HSE12 gives MgZrSn in P4/nmm a DOS near E_F (about ±0.2 eV) of 0.338 states/eV per atom. HSE06 predicts that the neutral Au vacancy (next to 6 Ag and 6 Au) in Au₂Ag in I4₁/amd (Ag-rich environment, 24 atoms per supercell) (remark: doubtful: it includes the strain energy of another functional's geometry) has an E_f of 0.76 eV. PBEsol predicts that a sheet of Mo2SeS3 (remark: doubtful) has a CBM depth below vacuum of 4.25 eV. PBEsol predicts that the (100) surface of Hg₅Se₂Te₃ in I-4m2 (4.5-Å-thick slab) has a CBM depth below vacuum of 4.08 eV. HSE06 gives Rh₃Sn in P6₃/mmc a DOS near E_F (about ±0.4 eV) of 0.550 states/eV per atom. rev-vdW-DF2 predicts that Ni₅PbAs in P4/mmm has a DOS near E_F (about ±0.4 eV) of 0.559 states/eV per atom. LDA predicts that Mn at the Mo position in Zr₃MoSi₂ in Pmc2₁ (substitution level 1/4) (remark: doubtful: it includes the strain energy of another functional's geometry) has a substitutional energy of 1.18 eV. PBEsol gives a (100) film of AuGeTe4 (about 10 Å thick (on the ordered crystal's own axes), with S for the outermost Te) a work function Φ of 5.78 eV. PBEsol gives sodium tetrathiotantalate (Na₃TaS₄) in I-42m a bulk modulus K of 24 GPa. PBEsol gives the neutral O vacancy (site 2 of 2) in MgGa₂HfO₆ in R3 (40-atom cell, μ_i = μ_i(pure element)) an E_f of 4.92 eV. LDA predicts that RuCu₈Al₃ in P3m1 has a ΔH_f of -0.17 eV/atom. PBEsol gives Ge6SiC in P1 a DOS near E_F (about ±0.4 eV) of 0.120 states/eV per atom. LDA predicts that the (11-20) surface of BaRhBiO₆ in P312 (8.1-Å-thick slab) has a CBM depth below vacuum of 6.00 eV. HSE06 gives a neutral vanadium-on-Cu antisite in VAu₆Cu in Pmmm (32-atom supercell) a DOS near E_F (about ±0.4 eV) of 0.342 states/eV per atom, a spin polarization near the Fermi level of 2.74 %, a total magnetic moment per cell of 3.059 Bohr magnetons and a largest local spin magnetic moment μ_spin of 2.663 Bohr magnetons. r2SCAN+SOC predicts that the (101) surface of Rh₂In₂Sn in P4/mbm (11.4-Å-thick slab) has a DOS near E_F (about ±0.2 eV) of 0.481 states/eV per atom. rev-vdW-DF2 gives a neutral H interstitial in cubic zirconium nitride (32-atom supercell) a DOS near E_F (about ±0.4 eV) of 0.312 states/eV per atom. PBEsol gives Rb2SbSnH in P21/m a ΔH_f of -0.32 eV/atom. HSEsol gives the (010) surface of Ca₃Ga₄Al₂ in C2/m (6.6-Å-thick slab) a work function Φ of 3.69 eV. PBEsol predicts that Nb2W5 in R-3m has a c33 of 423.4 GPa, a c44 of 137.4 GPa, a Hill-averaged Poisson ratio of 0.304, a longitudinal wave velocity of the polycrystalline aggregate of 5.253 km/s, a transverse acoustic velocity v_T in polycrystalline form of 2.787 km/s and a Debye temperature Θ_D from the average sound velocity of 367.0 K. AM05 gives the (101) surface of LaZnPO in P4/nmm (3.6-Å-thick slab) a CBM depth below vacuum of 2.03 eV. GAM predicts that the (100) surface of LaInO in P4/nmm (10.1-Å-thick slab) has a calculated band gap of 0.00 eV. PBEsol gives the (110) surface of Sc₄ZrPd₅ in P4/mmm (6.8-Å-thick slab) a work function Φ of 3.71 eV. HISS gives Zn₃Al₄Ga in R-3m a calculated band gap of 0.00 eV. HISS+SOC gives CsAgTeS₃ in P2₁/c a calculated minimum vertical band gap of 2.976 eV.